Relaxed structures from a DFT study of P at the Σ11 (113)[1-10] symmetric tilt grain boundary in bcc Mo

They can include metastable forms and reference structures, such as a clean host or a free molecule. Learned potentials proposed many of the starting structures, and made any amorphous part.

A slab (Mo167P), relaxed in r2SCAN with the first 24 atoms held:
168
Lattice="6.6838 7.3892 0 -6.6838 7.3892 0 0 0 38.97" pbc="T T F"
Mo -5.569 8.437 18.043
Mo -1.113 8.437 18.043
Mo 3.343 8.437 18.043
Mo 1.115 3.625 18.766
Mo -1.113 11.015 18.766
Mo 3.343 11.015 18.766
Mo -3.341 6.361 18.899
Mo 1.115 6.361 18.899
Mo 5.571 6.361 18.899
Mo -1.113 4.411 20.211
Mo 3.343 4.411 20.211
Mo -5.569 7.198 20.186
Mo -1.113 7.197 20.186
Mo 3.343 7.198 20.186
Mo 1.115 11.8 20.211
Mo -1.113 1.77 20.384
Mo -3.341 9.159 20.384
Mo 1.115 9.159 20.384
Mo -3.341 6.44 21.475
Mo 1.115 6.44 21.475
Mo 5.571 6.44 21.475
Mo -3.341 3.725 21.682
Mo 1.115 3.724 21.682
Mo -1.113 11.114 21.682
Mo 1.132 7.736 6.516
Mo 5.557 7.737 6.516
P -3.339 7.855 6.735
Mo -1.126 2.918 6.938
Mo 1.129 10.307 6.936
Mo -3.341 10.366 6.961
Mo -1.127 5.585 7.363
Mo 3.345 5.601 7.354
Mo 1.132 12.972 7.365
Mo -5.603 8.325 7.704
Mo -1.076 8.325 7.703
Mo 3.344 8.345 7.711
Mo 1.114 3.648 8.166
Mo -1.107 11.037 8.166
Mo 3.346 10.997 8.164
Mo 1.116 6.35 8.596
Mo 5.574 6.35 8.595
Mo -3.339 6.301 8.658
Mo -3.339 9.06 9.116
Mo -1.113 1.693 9.162
Mo 1.12 9.084 9.161
Mo -1.102 4.372 9.599
Mo 3.345 4.381 9.618
Mo 1.109 11.762 9.598
Mo 3.344 7.042 10.102
Mo -5.572 7.051 10.098
Mo -1.105 7.052 10.097
Mo 1.118 2.323 10.546
Mo -1.113 9.712 10.546
Mo 3.345 9.721 10.569
Mo -3.339 4.999 11.032
Mo 1.119 4.999 11.037
Mo -1.115 12.388 11.037
Mo -3.34 7.68 11.514
Mo 1.113 7.681 11.513
Mo 5.575 7.681 11.513
Mo -1.112 2.984 12.007
Mo -3.339 10.366 11.987
Mo 1.117 10.373 12.008
Mo -1.114 5.661 12.462
Mo 3.344 5.67 12.47
Mo 1.118 13.051 12.462
Mo -5.568 8.36 12.942
Mo -1.111 8.359 12.941
Mo 3.345 8.354 12.948
Mo 1.118 3.649 13.4
Mo -1.115 11.039 13.399
Mo 3.344 11.038 13.418
Mo -3.34 6.342 13.875
Mo 1.116 6.343 13.882
Mo 5.572 6.343 13.882
Mo -1.11 1.649 14.37
Mo -3.34 9.041 14.368
Mo 1.114 9.038 14.37
Mo -1.111 4.321 14.839
Mo 3.343 4.319 14.836
Mo 1.115 11.711 14.839
Mo -5.568 6.998 15.293
Mo -1.112 6.998 15.293
Mo 3.344 7 15.296
Mo 1.117 2.325 15.81
Mo -1.113 9.714 15.81
Mo 3.344 9.714 15.808
Mo -3.341 4.946 16.25
Mo 1.116 4.943 16.243
Mo -1.115 12.332 16.244
Mo -3.341 7.697 16.692
Mo 1.114 7.698 16.695
Mo 5.572 7.698 16.695
Mo -1.114 2.979 17.333
Mo -3.341 10.368 17.334
Mo 1.114 10.369 17.333
Mo -1.112 5.627 17.641
Mo 3.343 5.626 17.64
Mo 1.115 13.016 17.641
Mo -5.568 8.527 22.313
Mo -1.112 8.527 22.312
Mo 3.344 8.527 22.312
Mo -1.113 5.727 22.773
Mo 3.342 5.727 22.774
Mo 1.114 13.116 22.774
Mo -1.113 3.088 23.094
Mo -3.341 10.477 23.093
Mo 1.115 10.477 23.093
Mo -3.341 7.812 23.676
Mo 1.115 7.812 23.676
Mo 5.571 7.812 23.676
Mo -3.341 5.07 24.159
Mo 1.115 5.07 24.159
Mo -1.113 12.459 24.159
Mo 1.116 2.428 24.593
Mo -1.112 9.817 24.593
Mo 3.344 9.817 24.593
Mo -5.568 7.113 25.101
Mo -1.112 7.114 25.101
Mo 3.344 7.113 25.1
Mo -1.113 4.421 25.574
Mo 3.342 4.421 25.574
Mo 1.114 11.81 25.574
Mo -1.112 1.759 26.015
Mo -3.34 9.148 26.015
Mo 1.116 9.148 26.015
Mo -3.34 6.451 26.493
Mo 1.116 6.451 26.493
Mo 5.572 6.451 26.493
Mo -3.34 3.767 26.973
Mo 1.116 3.767 26.973
Mo -1.112 11.156 26.973
Mo -5.568 8.46 27.46
Mo -1.112 8.46 27.46
Mo 3.344 8.46 27.46
Mo -1.112 5.781 27.945
Mo 3.344 5.781 27.945
Mo 1.116 13.17 27.945
Mo -1.112 3.106 28.415
Mo -3.34 10.496 28.415
Mo 1.116 10.496 28.415
Mo -3.339 7.83 28.869
Mo 1.117 7.83 28.869
Mo 5.572 7.829 28.869
Mo -3.34 5.157 29.365
Mo 1.116 5.157 29.365
Mo -1.112 12.546 29.365
Mo 1.116 2.475 29.817
Mo -1.112 9.864 29.816
Mo 3.344 9.864 29.816
Mo -5.569 7.133 30.364
Mo -1.113 7.133 30.364
Mo 3.343 7.133 30.364
Mo -1.113 4.405 30.817
Mo 3.343 4.405 30.817
Mo 1.115 11.794 30.817
Mo -1.113 1.72 31.27
Mo -3.341 9.109 31.27
Mo 1.115 9.109 31.27
Mo -3.341 6.389 31.606
Mo 1.115 6.389 31.606
Mo 5.571 6.39 31.606
Mo 1.114 3.688 32.036
Mo -1.114 11.077 32.036
Mo 3.342 11.077 32.036
Mo -5.57 8.514 32.46
Mo -1.114 8.514 32.46
Mo 3.342 8.514 32.46

A slab (Mo168P), relaxed in r2SCAN with the first 24 atoms held:
169
Lattice="6.6838 7.3892 0 -6.6838 7.3892 0 0 0 38.97" pbc="T T F"
Mo -5.569 8.437 18.043
Mo -1.113 8.437 18.043
Mo 3.343 8.437 18.043
Mo 1.115 3.625 18.766
Mo -1.113 11.015 18.766
Mo 3.343 11.015 18.766
Mo -3.341 6.361 18.899
Mo 1.115 6.361 18.899
Mo 5.571 6.361 18.899
Mo -1.113 4.411 20.211
Mo 3.343 4.411 20.211
Mo -5.569 7.198 20.186
Mo -1.113 7.197 20.186
Mo 3.343 7.198 20.186
Mo 1.115 11.8 20.211
Mo -1.113 1.77 20.384
Mo -3.341 9.159 20.384
Mo 1.115 9.159 20.384
Mo -3.341 6.44 21.475
Mo 1.115 6.44 21.475
Mo 5.571 6.44 21.475
Mo -3.341 3.725 21.682
Mo 1.115 3.724 21.682
Mo -1.113 11.114 21.682
Mo -3.344 7.728 6.514
Mo 1.112 7.727 6.514
Mo 5.568 7.727 6.514
Mo -1.115 2.9 6.933
Mo -3.343 10.29 6.933
Mo 1.113 10.289 6.933
Mo -1.115 5.599 7.367
Mo 3.341 5.599 7.367
Mo 1.113 12.988 7.367
Mo -5.57 8.326 7.7
Mo -1.114 8.326 7.7
Mo 3.342 8.326 7.7
Mo 1.114 3.62 8.157
Mo -1.114 11.009 8.157
Mo 3.342 11.009 8.157
Mo -3.342 6.349 8.605
Mo 1.114 6.35 8.605
Mo 5.57 6.349 8.605
Mo -1.113 1.691 9.158
Mo -3.341 9.08 9.158
Mo 1.115 9.08 9.158
Mo -1.112 4.371 9.606
Mo 3.344 4.371 9.605
Mo 1.116 11.761 9.605
Mo -5.569 7.043 10.103
Mo -1.113 7.043 10.103
Mo 3.343 7.043 10.103
Mo 1.115 2.324 10.553
Mo -1.113 9.713 10.553
Mo 3.343 9.713 10.553
Mo -3.341 4.998 11.035
Mo 1.114 4.998 11.035
Mo -1.113 12.388 11.035
Mo -3.342 7.679 11.515
Mo 1.114 7.679 11.516
Mo 5.57 7.679 11.515
Mo -1.113 2.984 12.008
Mo -3.341 10.373 12.008
Mo 1.115 10.373 12.008
Mo -1.114 5.663 12.465
Mo 3.342 5.663 12.465
Mo 1.114 13.052 12.465
Mo -5.569 8.359 12.944
Mo -1.113 8.359 12.944
Mo 3.343 8.359 12.945
Mo 1.114 3.649 13.401
Mo -1.114 11.039 13.401
Mo 3.342 11.038 13.401
Mo -3.341 6.343 13.88
Mo 1.115 6.343 13.88
Mo 5.571 6.343 13.88
Mo -1.113 1.651 14.369
Mo -3.341 9.04 14.369
Mo 1.115 9.04 14.369
Mo -1.113 4.321 14.842
Mo 3.342 4.321 14.842
Mo 1.114 11.71 14.842
Mo -5.569 6.999 15.294
Mo -1.113 6.999 15.294
Mo 3.343 6.999 15.294
Mo 1.115 2.322 15.811
Mo -1.113 9.712 15.811
Mo 3.343 9.712 15.811
Mo -3.342 4.942 16.243
Mo 1.114 4.942 16.244
Mo -1.114 12.332 16.244
Mo -3.341 7.696 16.695
Mo 1.114 7.697 16.695
Mo 5.57 7.696 16.695
Mo -1.114 2.978 17.334
Mo -3.342 10.368 17.334
Mo 1.114 10.368 17.334
Mo -1.113 5.626 17.642
Mo 3.343 5.627 17.642
Mo 1.115 13.015 17.642
Mo -5.568 8.527 22.313
Mo -1.112 8.527 22.313
Mo 3.344 8.525 22.314
Mo -1.113 5.726 22.773
Mo 3.342 5.726 22.772
Mo 1.114 13.115 22.773
Mo -1.112 3.086 23.095
Mo -3.341 10.475 23.095
Mo 1.114 10.476 23.095
Mo -3.341 7.812 23.674
Mo 1.115 7.809 23.677
Mo 5.571 7.809 23.677
Mo -3.341 5.066 24.163
Mo 1.116 5.066 24.16
Mo -1.113 12.455 24.16
Mo 1.116 2.424 24.593
Mo -1.113 9.813 24.593
Mo 3.344 9.813 24.59
Mo -5.568 7.111 25.101
Mo -1.113 7.111 25.1
Mo 3.344 7.108 25.1
Mo -1.113 4.416 25.572
Mo 3.342 4.417 25.575
Mo 1.115 11.805 25.573
Mo -1.112 1.752 26.014
Mo -3.34 9.142 26.022
Mo 1.116 9.142 26.014
Mo -3.34 6.45 26.481
Mo 1.114 6.445 26.494
Mo 5.573 6.445 26.493
Mo -3.34 3.762 26.977
Mo 1.112 3.761 26.975
Mo -1.109 11.151 26.975
Mo -5.564 8.453 27.463
Mo -1.116 8.453 27.463
Mo 3.344 8.454 27.458
Mo -1.115 5.774 27.947
Mo 3.344 5.769 27.942
Mo 1.12 13.163 27.948
Mo -1.106 3.098 28.411
Mo -3.34 10.487 28.42
Mo 1.11 10.487 28.411
Mo -3.339 7.806 28.893
Mo 1.117 7.823 28.866
Mo 5.572 7.822 28.866
Mo -3.34 5.133 29.34
Mo 1.112 5.151 29.365
Mo -1.108 12.54 29.364
Mo 1.102 2.468 29.831
Mo 3.344 9.85 29.819
Mo -1.098 9.858 29.829
Mo -5.56 7.123 30.359
Mo -1.121 7.123 30.359
Mo 3.343 7.114 30.363
Mo -1.121 4.405 30.805
Mo 3.343 4.412 30.81
Mo 1.123 11.793 30.805
Mo -1.165 1.711 31.258
Mo 1.167 9.102 31.258
Mo -3.341 9.154 31.256
Mo 1.092 6.407 31.61
Mo 5.596 6.407 31.61
Mo -3.34 6.362 31.694
Mo -3.341 3.713 32.031
Mo 1.09 3.693 32.038
Mo -1.09 11.083 32.039
Mo -5.523 8.492 32.503
Mo -1.16 8.494 32.502
Mo 3.343 8.474 32.462
P -3.342 8.038 33.526

A slab (Mo167P), relaxed in r2SCAN with the first 24 atoms held:
168
Lattice="6.6838 7.3892 0 -6.6838 7.3892 0 0 0 38.97" pbc="T T F"
Mo -5.569 8.437 18.043
Mo -1.113 8.437 18.043
Mo 3.343 8.437 18.043
Mo 1.115 3.625 18.766
Mo -1.113 11.015 18.766
Mo 3.343 11.015 18.766
Mo -3.341 6.361 18.899
Mo 1.115 6.361 18.899
Mo 5.571 6.361 18.899
Mo -1.113 4.411 20.211
Mo 3.343 4.411 20.211
Mo -5.569 7.198 20.186
Mo -1.113 7.197 20.186
Mo 3.343 7.198 20.186
Mo 1.115 11.8 20.211
Mo -1.113 1.77 20.384
Mo -3.341 9.159 20.384
Mo 1.115 9.159 20.384
Mo -3.341 6.44 21.475
Mo 1.115 6.44 21.475
Mo 5.571 6.44 21.475
Mo -3.341 3.725 21.682
Mo 1.115 3.724 21.682
Mo -1.113 11.114 21.682
Mo 1.124 7.744 6.522
Mo 5.551 7.742 6.522
Mo -1.118 2.899 6.937
Mo 1.108 10.288 6.935
Mo -3.348 10.42 6.964
Mo -1.121 5.639 7.384
Mo 3.338 5.563 7.363
Mo 1.113 13.026 7.385
Mo 3.339 8.355 7.704
Mo -5.62 8.298 7.769
Mo -1.069 8.296 7.768
Mo 1.122 3.628 8.171
Mo -1.127 11.017 8.17
Mo 3.34 11.001 8.153
Mo -3.344 6.341 8.608
Mo 1.127 6.339 8.615
Mo 5.551 6.339 8.614
Mo -3.344 9.047 9.087
Mo -1.107 1.688 9.155
Mo 1.104 9.078 9.155
Mo -1.109 4.376 9.599
Mo 3.34 4.368 9.643
Mo 1.107 11.765 9.598
Mo -5.573 7.05 10.094
Mo -1.113 7.049 10.093
Mo 3.34 7.045 10.104
Mo 1.121 2.33 10.562
Mo -1.124 9.719 10.562
Mo 3.341 9.724 10.564
Mo -3.344 5.012 11.011
Mo 1.112 5.005 11.04
Mo -1.115 12.394 11.04
Mo -3.345 7.69 11.503
Mo 1.108 7.685 11.519
Mo 5.572 7.684 11.519
Mo -1.122 2.986 12.002
Mo -3.343 10.369 11.998
Mo 1.119 10.375 12.002
Mo -1.123 5.669 12.46
Mo 3.34 5.671 12.474
Mo 1.119 13.059 12.46
Mo -5.575 8.363 12.944
Mo -1.111 8.362 12.943
Mo 3.341 8.359 12.947
Mo 1.114 3.655 13.403
Mo -1.116 11.045 13.403
Mo 3.341 11.044 13.413
Mo -3.343 6.339 13.873
Mo 1.113 6.345 13.883
Mo 5.57 6.344 13.883
Mo -1.114 1.653 14.37
Mo -3.342 9.04 14.363
Mo 1.112 9.043 14.369
Mo -1.114 4.322 14.836
Mo 3.341 4.322 14.838
Mo 1.113 11.711 14.835
Mo -5.57 7 15.294
Mo -1.114 7 15.294
Mo 3.341 7.003 15.296
Mo 1.116 2.324 15.81
Mo -1.115 9.714 15.81
Mo 3.342 9.716 15.808
Mo -3.342 4.947 16.247
Mo 1.113 4.944 16.245
Mo -1.115 12.334 16.245
Mo -3.342 7.697 16.691
Mo 1.113 7.7 16.695
Mo 5.571 7.7 16.695
Mo -1.115 2.98 17.334
Mo -3.342 10.368 17.333
Mo 1.114 10.369 17.334
Mo -1.114 5.626 17.639
Mo 3.343 5.627 17.64
Mo 1.115 13.016 17.638
Mo -5.568 8.528 22.313
Mo -1.113 8.528 22.313
Mo 3.344 8.527 22.313
Mo -1.113 5.727 22.772
Mo 3.342 5.728 22.772
Mo 1.114 13.117 22.772
Mo -1.112 3.089 23.095
Mo -3.341 10.478 23.096
Mo 1.114 10.478 23.095
Mo -3.341 7.815 23.674
Mo 1.115 7.812 23.676
Mo 5.571 7.812 23.676
Mo -3.341 5.07 24.163
Mo 1.116 5.07 24.161
Mo -1.114 12.459 24.16
Mo 1.116 2.428 24.593
Mo -1.113 9.818 24.593
Mo 3.344 9.817 24.59
Mo -5.568 7.115 25.1
Mo -1.113 7.115 25.1
Mo 3.343 7.113 25.1
Mo -1.113 4.421 25.572
Mo 3.342 4.422 25.575
Mo 1.114 11.811 25.573
Mo -1.113 1.758 26.014
Mo -3.341 9.147 26.022
Mo 1.115 9.148 26.014
Mo -3.341 6.456 26.481
Mo 1.114 6.451 26.494
Mo 5.572 6.451 26.493
Mo -3.34 3.768 26.977
Mo 1.112 3.768 26.975
Mo -1.109 11.157 26.975
Mo -5.565 8.46 27.463
Mo -1.117 8.46 27.463
Mo 3.343 8.461 27.458
Mo -1.116 5.782 27.947
Mo 3.343 5.777 27.942
Mo 1.119 13.171 27.948
Mo -1.107 3.106 28.411
Mo -3.341 10.494 28.42
Mo 1.109 10.495 28.412
Mo -3.34 7.815 28.893
Mo 1.116 7.831 28.866
Mo 5.571 7.831 28.866
Mo -3.34 5.142 29.34
Mo 1.111 5.16 29.365
Mo -1.109 12.549 29.364
Mo 1.101 2.477 29.831
Mo -1.099 9.866 29.83
Mo 3.343 9.858 29.819
Mo -5.561 7.132 30.359
Mo -1.122 7.133 30.359
Mo 3.342 7.123 30.364
Mo -1.121 4.414 30.805
Mo 3.342 4.421 30.81
Mo 1.122 11.803 30.806
Mo -1.166 1.721 31.258
Mo 1.166 9.112 31.258
Mo -3.341 9.164 31.256
Mo 1.092 6.417 31.61
Mo 5.595 6.417 31.61
Mo -3.341 6.372 31.694
Mo -3.342 3.724 32.031
Mo 1.09 3.704 32.038
Mo -1.091 11.094 32.038
Mo -5.523 8.502 32.502
Mo -1.162 8.504 32.502
Mo 3.342 8.484 32.462
P -3.343 8.047 33.528
